Computed values

Task: estimate the r²SCAN result for CaGeO3 perovskite (space group Pnma) (-0.5% uniaxial deformation along [001]).
Answer: elastic strain energy 0.222 meV per atom and uniaxial tensile stress (negative in compression) -1.365 GPa

Q: What does LDA give for In3GaTeS3 (space group Pm) (+1.5% biaxial strain in the (001) plane, other dimensions held) (remark: doubtful: it relaxed to a cell whose proportions differ from the given one's by over 8%)?
A: The elastic strain energy is 2.445 meV per atom and the average in-plane normal stress (+ tensile, − compressive) is 1.168 GPa.

Task: estimate the rigid-ion Morse (force field) result for spinel Mg2SiO4 (ε_biax = +1% in the (110) plane).
Answer: elastic strain energy 2.078 meV per atom and average in-plane normal stress (+ tensile, − compressive) 3.400 GPa

Q: What does GGA-PBEsol give for zinc-blende AlN (+1.12% shear, axes [110] and [001])?
A: The elastic strain energy is 0.737 meV per atom and the τ is 2.008 GPa.

Task: estimate the rev-vdW-DF2 result for InHg2AgSe4 (space group I-42m) (ε_biax = -3% in the (001) plane).
Answer: elastic strain energy 5.479 meV per atom and average in-plane normal stress (+ tensile, − compressive) -1.013 GPa

Q: What does MACE-MPA-0+D3(BJ) (machine-learned potential) give for SnMgO3 (space group P21/m) (ε_biax = -1.5% in the (001) plane)?
A: The elastic strain energy is 2.869 meV per atom and the average in-plane normal stress (+ tensile, − compressive) is -2.260 GPa.

Task: estimate the r2SCAN+SOC result for Sn3Pb3S2Se4 (space group C2) (+0.5% biaxial strain in the (010) plane).
Answer: elastic strain energy 0.409 meV per atom and average in-plane normal stress (+ tensile, − compressive) 0.461 GPa

Task: estimate the GFN1-xTB (tight binding) result for wurtzite SiC ([11-20] axis strained by +1%, remaining dimensions unchanged).
Answer: elastic strain energy 1.379 meV per atom and uniaxial tensile stress (negative in compression) 3.876 GPa

Task: estimate the HSE06 result for Si7C (space group Pmm2) (-0.8% uniaxial deformation along [100]).
Answer: elastic strain energy 0.943 meV per atom and uniaxial tensile stress (negative in compression) -0.676 GPa

Q: What does r²SCAN give for GaBP2 (space group P-4m2) (+1.6% uniaxial deformation along [100])?
A: The elastic strain energy is 2.750 meV per atom and the uniaxial tensile stress (negative in compression) is 3.437 GPa.

Task: estimate the r²SCAN result for Sr4Te3 (space group R-3m) ([11-20] axis strained by +2%, remaining dimensions unchanged).
Answer: elastic strain energy 2.341 meV per atom and uniaxial tensile stress (negative in compression) 0.896 GPa

Task: estimate the PET-MAD-S 1.6 (machine-learned potential) result for Cs2PoI6 (space group I4/m) (ε_biax = +3% in the (001) plane).
Answer: elastic strain energy 4.235 meV per atom and average in-plane normal stress (+ tensile, − compressive) 0.398 GPa

Q: What does r²SCAN give for AlInMgTe4 (space group I-4) (+2% uniaxial deformation along [100])?
A: The elastic strain energy is 1.091 meV per atom and the uniaxial tensile stress (negative in compression) is 0.521 GPa.

Task: estimate the r2SCAN+SOC result for LaLi2AgP2 (space group P-3m1) (-3% uniaxial deformation along [0001]).
Answer: elastic strain energy 6.332 meV per atom and uniaxial tensile stress (negative in compression) -3.733 GPa

Task: estimate the PET-MAD-S 1.6 (machine-learned potential) result for SrMgAl4 (space group P6/mmm) (-1% uniaxial strain along [11-20]).
Answer: elastic strain energy 0.538 meV per atom and uniaxial tensile stress (negative in compression) -0.766 GPa

Q: What does PET-OMAD-S (machine-learned potential) give for AuKO2 (space group Cmcm) (ε_biax = -1.5% in the (001) plane)?
A: The elastic strain energy is 1.727 meV per atom and the average in-plane normal stress (+ tensile, − compressive) is -1.007 GPa.

Task: estimate the LDA result for MgSr5O6 (space group C2/m) (ε_biax = +1% in the (100) plane).
Answer: elastic strain energy 1.985 meV per atom and average in-plane normal stress (+ tensile, − compressive) 2.054 GPa

Task: estimate the WC result for bct Si (space group I4/mmm) (+1.5% uniaxial strain along [001], other dimensions held).
Answer: elastic strain energy 2.696 meV per atom and uniaxial tensile stress (negative in compression) 2.647 GPa

Q: What does GGA-PBEsol give for Li3MoO3F3 (space group R3) (+1% biaxial strain in the (0001) plane)?
A: The elastic strain energy is 0.867 meV per atom and the average in-plane normal stress (+ tensile, − compressive) is 1.337 GPa.

Task: estimate the LDA result for GeBiTe2Se (space group C2) (ε_biax = -1% in the (001) plane).
Answer: elastic strain energy 1.366 meV per atom and average in-plane normal stress (+ tensile, − compressive) -0.717 GPa

Q: What does Stillinger-Weber (force field) give for ZnCd2SeTe2 (space group I-4m2) (+2.4% shear, axes [001] and [100])?
A: The elastic strain energy is 1.365 meV per atom and the τ is 0.618 GPa.

Task: estimate the MACE-MPA-0 (machine-learned potential) result for MgCdZnO3 (space group P3m1) (+1.5% uniaxial strain along [1-100]).
Answer: elastic strain energy 0.896 meV per atom and uniaxial tensile stress (negative in compression) 1.418 GPa

Task: estimate the r²SCAN result for Pt3Ti2ZrSi3 (space group P3m1) (+2% biaxial strain in (0001), no Poisson relaxation).
Answer: elastic strain energy 16.98 meV per atom and average in-plane normal stress (+ tensile, − compressive) 7.393 GPa

Task: estimate the PET-OMAD-S (machine-learned potential) result for ZnMg3SeTe3 (space group Cm) (+1.5% biaxial strain in (100), no Poisson relaxation).
Answer: elastic strain energy 3.751 meV per atom and average in-plane normal stress (+ tensile, − compressive) 1.290 GPa

Task: estimate the BEEF-vdW result for Si2CSn (space group Fmm2) (+3% biaxial strain in the (010) plane).
Answer: elastic strain energy 19.80 meV per atom and average in-plane normal stress (+ tensile, − compressive) 5.282 GPa

Q: What does MACE-MPA-0 (machine-learned potential) give for AgPd3 (space group Pm-3m) (ε_biax = -0.75% in the (001) plane)?
A: The elastic strain energy is 0.658 meV per atom and the average in-plane normal stress (+ tensile, − compressive) is -0.899 GPa.

Q: What does PBEsol+D3(BJ) give for IrSr2H5 (space group I4mm) (+3.6% uniaxial deformation along [001])?
A: The elastic strain energy is 4.471 meV per atom and the uniaxial tensile stress (negative in compression) is 3.110 GPa.

Q: What does r²SCAN give for Al3P2As (space group Imm2) (-0.8% biaxial strain in the (001) plane)?
A: The elastic strain energy is 1.161 meV per atom and the average in-plane normal stress (+ tensile, − compressive) is -1.095 GPa.

Task: estimate the CHGNet 0.3.0 (machine-learned potential) result for PbAgSeF (space group P4/nmm) (ε_biax = -1% in the (001) plane).
Answer: elastic strain energy 0.693 meV per atom and average in-plane normal stress (+ tensile, − compressive) -0.505 GPa

Task: estimate the r2SCAN+D3(BJ) result for PtO2 (space group P63mc) (ε_biax = -2% in the (0001) plane).
Answer: elastic strain energy 13.82 meV per atom and average in-plane normal stress (+ tensile, − compressive) -9.277 GPa

Q: What does r²SCAN give for BeTe (space group P42/mnm) (-1% uniaxial strain along [110])?
A: The elastic strain energy is 0.429 meV per atom and the uniaxial tensile stress (negative in compression) is -0.575 GPa.

Task: estimate the Stillinger-Weber (force field) result for wurtzite CdS (-0.75% uniaxial deformation along [1-100]).
Answer: elastic strain energy 0.463 meV per atom and uniaxial tensile stress (negative in compression) -0.822 GPa